Simulation summary

crystal & case & theory & remark & Bader atomic charge of the W atom taking part in the reaction, at the transition state [e] & Bader atomic charge of the P atom taking part in the reaction, at the transition state [e] & Bader atomic charge of the O atom taking part in the reaction, at the transition state [e] \\
\hline
clean W(110) surface & reaction C8H18O3P* → C8H18O2P* + O* at a full inhibitor layer of octylphosphonic acid (bound by OctPO3H2 → PC8H18O3* + ½ H2; 5.4 per nm²), 1.48 nm² supercell & r²SCAN+rVV10 & an unconfirmed saddle; the saddle covers only part of the step & 0.40 & 2.63 & -1.39 \\